## the gas-phase dissociative electron attachment e⁻ + 4-ClC6H4NH2 → C6H5ClN (SMILES [NH]c1ccc(Cl)cc1) + H⁻, parent molecule: 4-chloroaniline
PBE0-D3(BJ)//ωB97X-D3(BJ) results
remark: not checked against measurements
thermochemical threshold E_th(0 K): 3.17 eV

## gas-phase dissociative ionization e⁻ + CF3C≡CH → CF3CC⁺ (rearranged) + H + 2 e⁻, parent molecule: 3,3,3-trifluoropropyne
B2GP-PLYP-D3(BJ)//ωB97X-D3(BJ) results
remark: this method's mean absolute error is over its lab check's limit
thermochemical threshold E_th(0 K): 15.89 eV

## electron-induced heterolysis HfCl3(O2CH) → HfCl3⁺ + O2CH⁻ in the gas phase
PBE0-D3(BJ)//ωB97X-D3(BJ) results
remark: not checked against measurements
thermochemical threshold E_th(0 K): 9.83 eV

## polar dissociation of an isolated NbFCl3 molecule to NbFCl2⁺ and Cl⁻ by electron impact
PBE0-D3(BJ)//ωB97X-D3(BJ) results
remark: not checked against measurements
thermochemical threshold E_th(0 K): 8.74 eV

## the gas-phase dissociative electron attachment e⁻ + IrCp(NMe3) → IrCp⁻ + NMe3
ωB97M-V//ωB97X-D3(BJ) results
remark: not checked against measurements
thermochemical threshold E_th(0 K): 0.70 eV

## gas-phase DEA pathway from AlH(NiPr2) to the fragment anion NiPr2⁻ and its neutral counterpart AlH
r2SCAN-D4//ωB97X-D3(BJ) results
remark: not checked against measurements
thermochemical threshold E_th(0 K): 1.89 eV

## TaBr(g) + e⁻ → Ta⁻(g) + Br(g)
B2GP-PLYP-D3(BJ)//ωB97X-D3(BJ) results
remark: not checked against measurements; includes a large, rough spin-orbit shift; a ground state's spin is unsure; spin-contaminated; an atom's spin-orbit lowering may be too small
thermochemical threshold E_th(0 K): 3.80 eV

## gas-phase dissociative ionization e⁻ + SiCl3(StBu) → SiCl2(StBu) + Cl⁺ + 2 e⁻
PBE0-D3(BJ)//ωB97X-D3(BJ) results
remark: not checked against measurements
thermochemical threshold E_th(0 K): 17.46 eV

## dissociative electron capture by gaseous Zn(SH)2 to form the Zn(SH)⁻ anion and neutral SH
CCSD(T)//ωB97X-D3(BJ) results
remark: not checked against measurements
thermochemical threshold E_th(0 K): 1.87 eV

## gas-phase dissociative electron attachment e⁻ + SbH2(iPr) → SbH(iPr) + H⁻
ωB97M-V//ωB97X-D3(BJ) results
remark: not checked against measurements
thermochemical threshold E_th(0 K): 2.02 eV

## gas-phase dissociative electron attachment e⁻ + Ti(NH2)2(NMe2) → Ti(NH2)2⁻ + NMe2
r2SCAN-D4//ωB97X-D3(BJ) results
remark: not checked against measurements
thermochemical threshold E_th(0 K): 3.24 eV

## gas-phase dissociative ionization e⁻ + MePO3H2 → CH3PO2OH + H⁺ + 2 e⁻, parent molecule: methylphosphonic acid
CCSD(T)//ωB97X-D3(BJ) results
remark: not checked against measurements
thermochemical threshold E_th(0 K): 18.52 eV